Calculated properties

CoPtO3 (space group Fdd2) / r2SCAN+U / largest site-resolved magnetic moment: 2.59 μ_B / volume magnetization μ0M: 0.59 T / energy of the lowest non-ferromagnetic order relative to the ferromagnetic state: 2 meV per magnetic atom
strontium manganite (SrMnO₃) (space group C2/c) / r2SCAN+U / largest site-resolved magnetic moment: 2.52 μ_B / volume magnetization μ0M: 0.00 T / energy of the lowest non-ferromagnetic order relative to the ferromagnetic state: -103 meV per magnetic atom [measured: SrMnO3 (cubic perovskite, Pm-3m): ordered moment = 2.6 μB (for Mn)]